trigonal Ba2SrF6 (P-3m1, no. 164) by SevenNet-l3i5 (machine-learned potential) → polycrystalline shear modulus in the Voigt-Reuss-Hill approximation 26.01 GPa, modulus of elasticity (Hill average) 68.19 GPa, elastic constant C11 92.62 GPa, elastic constant C12 44.11 GPa, elastic constant C13 42.80 GPa, elastic constant C33 96.30 GPa
Al4Se3S (P3m1) by PET-OMat-S+D3(BJ) (machine-learned potential) → polycrystalline shear modulus in the Voigt-Reuss-Hill approximation 15.56 GPa, modulus of elasticity (Hill average) 39.77 GPa, elastic constant C11 93.49 GPa, elastic constant C12 28.44 GPa, elastic constant C13 8.68 GPa, elastic constant C33 32.59 GPa
rhombohedral Al3GaCuMgO8 (R3m, no. 160) by MACE-MPA-0 (machine-learned potential) → polycrystalline shear modulus in the Voigt-Reuss-Hill approximation 79.27 GPa, modulus of elasticity (Hill average) 206.2 GPa, elastic constant C11 297.1 GPa, elastic constant C12 113.9 GPa, elastic constant C13 99.48 GPa, elastic constant C33 330.1 GPa
Cs2PdC2 (P-3m1) by PET-OMat-S+D3(BJ) (machine-learned potential) → polycrystalline shear modulus in the Voigt-Reuss-Hill approximation 12.69 GPa, modulus of elasticity (Hill average) 33.47 GPa, elastic constant C11 33.48 GPa, elastic constant C12 18.78 GPa, elastic constant C13 6.75 GPa, elastic constant C33 202.1 GPa
hexagonal AgAu (P-6m2, no. 187) by EAM (force field) → polycrystalline shear modulus in the Voigt-Reuss-Hill approximation 34.70 GPa, modulus of elasticity (Hill average) 95.99 GPa, total energy with respect to the CuPt structure type 0.270 meV atom⁻¹, Poisson's ratio (Voigt–Reuss–Hill average) 0.383, polycrystalline longitudinal elastic wave velocity v_l 3.491 km s⁻¹, polycrystalline transverse sound velocity 1.520 km s⁻¹
In2Ga2AsSb3 (R3m) by PET-OMAD-S (machine-learned potential) → polycrystalline shear modulus in the Voigt-Reuss-Hill approximation 21.87 GPa, modulus of elasticity (Hill average) 56.59 GPa, elastic constant C11 75.73 GPa, elastic constant C12 29.22 GPa, elastic constant C13 27.70 GPa, elastic constant C33 92.78 GPa
hexagonal Zr6BSnSi (P-62c, no. 190) by PET-OMat-S (machine-learned potential) → polycrystalline shear modulus in the Voigt-Reuss-Hill approximation 62.80 GPa, modulus of elasticity (Hill average) 160.0 GPa, maximum zone-centre vibrational frequency of the computational cell 494.2 cm-1, energy difference ΔE with respect to the P-6 ordered configuration 22.55 meV atom⁻¹
tetragonal Ni3Co3FeMn (P4mm, no. 99) by MACE-MPA-0 (machine-learned potential) → polycrystalline shear modulus in the Voigt-Reuss-Hill approximation 84.94 GPa, modulus of elasticity (Hill average) 218.9 GPa, elastic constant C11 233.3 GPa, elastic constant C12 144.0 GPa, elastic constant C13 137.4 GPa, elastic constant C33 250.8 GPa